| Crystal | System | Method | Remark | Result |
|---|---|---|---|---|
| low-density a-InGaZnO₄ (ρ = 5.53 g/cm³) | O atom (bonded to 1 Ga and 3 Zn at 1.87 to 2.07 Å), pristine, quenched model 7 | DFT (r2SCAN) | such values missed their lab check; a learned potential made the glass | quadrupole coupling C_Q of ¹⁷O -2.93 MHz; field-gradient asymmetry η 0.34 |
| gas-phase dissociation GaEt3⁺ → GaEt2⁺ + C2H5 | - | ωB97M-V//ωB97X-D3(BJ) | not checked against measurements | dissociation energy at 0 K 0.80 eV |
| CpH adsorbed on Al-terminated RuAl(100) | - | r2SCAN+rVV10//rev-vdW-DF2 | the same calculation in rev-vdW-DF2 missed its lab check | adsorption energy (negative if bound) -1.43 eV; formation energy (against CH4(g) and H2(g)) 5.33 eV |
| adsorbate-free α-Al₂O₃(0001) | ordered monolayer of the carboxylic acid C7H6O2 (R-COOH → RCOO* + H*, R = phenyl, H* on a surface anion), grafting density 2.56 molecules/nm², 1 per simulation cell | r2SCAN+rVV10 on rev-vdW-DF2 geometries | not checked against measurements | reaction energy per molecule (from the uncoated surface and the gas, negative if favourable) -2.73 eV |